{"compound": "a-HfO₂ with an OH site density of 6.7 sites/nm²", "system": "HfCl4 adsorbed on a full inhibitor layer of 1,2,4-triazole (bound by triazole + OH* → C2H2N3* + H2O; 4.2 per nm²), 1.19 nm² of surface per supercell", "method": "transition-state theory on rev-vdW-DF2//r2SCAN+rVV10", "remark": "not checked against measurements; one patch of a glass that a learned potential made; with estimated vibrations", "molecular desorption activation energy from the local Arrhenius slope at 250 °C [eV]": 1.23, "log10 k_des (k_des in s⁻¹) for desorption of the intact molecule at 150 °C": 3.5, "log10 k_des (k_des in s⁻¹) for desorption of the intact molecule at 250 °C": 6.3, "log10 k_des (k_des in s⁻¹) for desorption of the intact molecule at 350 °C": 8.2}